Simulation summary

wurtzite AlN (space group P63mc), Mg on Al's site next to Y on Al's site, charge +1, spin 1, about C1 symmetry, nucleus: N with 3 Al at 1.90 to 1.94 Å and 1 Mg at 2.11 Å, 3.09 Å from the atom with the most spin | PBEsol on HSE06 geometries | ¹⁴N Fermi contact hyperfine constant: 4.75 MHz | ¹⁴N anisotropic hyperfine constant b (A∥ = a + 2b): 10.1 MHz | CQ(¹⁴N): 2.99 MHz | Voronoi spin population of the atom: 0.431 electrons